Simulation summary

When Be on Ga's site next to a vacancy of O in beta-Ga2O3 (C2/m) (charge 0, spin 1/2, on the Ga site with 4 O at a mean 1.84 Å and the O site with 3 Ga at a mean 1.91 Å, about Cs symmetry, nucleus: O with 3 Ga at 1.83 to 1.93 Å, 1.93 Å from the atom with the most spin, mean of 2 alike) is calculated with HSE06 (remark: this charge is never the stable one), the principal ¹⁷O hyperfine value (smallest in size) is -54.3 MHz, the principal ¹⁷O hyperfine value (middle in size) is -54.3 MHz, the principal ¹⁷O hyperfine value (largest in size) is -64.4 MHz and the core-polarization part of the isotropic ¹⁷O hyperfine coupling is 1.52 MHz.

We ran DD-PBE0 on HSE06 geometries on the (Ga<sub>Al</sub> + V<sub>Al</sub>) complex in theta-alumina (C2/m) (charge -2, spin 1/2, on the Al site with 4 O at a mean 1.77 Å and the Al site with 4 O at a mean 1.77 Å, about C1 symmetry, nucleus: Al with 6 O at 1.81 to 2.09 Å, part of the defect, 6.33 Å from the atom with the most spin) and found that its quadrupole coupling eQVzz/h of ²⁷Al is -11.5 MHz and its net spin on the atom (in its Voronoi cell) is 0.000 electrons.